Calculations on gaseous Ti(NEtMe) (name: (ethylmethylamido)titanium) with B2GP-PLYP-D3(BJ)//ωB97X-D3(BJ) (remark: not checked against measurements; a ground state's spin is unsure) yield a vertical ionization energy of 5.86 eV, an adiabatic ionization energy (the cation is rearranged) of 5.59 eV, a vertical electron affinity of 0.53 eV and an adiabatic electron affinity of 0.67 eV.